Calculated properties

Compound	Space group	Functional	Bulk modulus [GPa]
Co₃FeMg₂	R3̄m	DFT-r2SCAN	120